DFT results

Q: What does r²SCAN+rVV10 give for the reaction Ta-O + HF → Ta-F + H-O of one molecule with one Ta-O bond in amorphous Ta2O5 (at one 2.07 Å bond picked as typical, with the attacked Ta bonded to 6 O, and the leaving O to 3 Ta at angles of 106° and 106° to the bond, before the molecule comes) (remark: a learned potential made the glass)?
A: The partial charge of the attacked tantalum from Bader analysis is 2.95 e and the AIM charge on the departing oxygen atom is -1.24 e.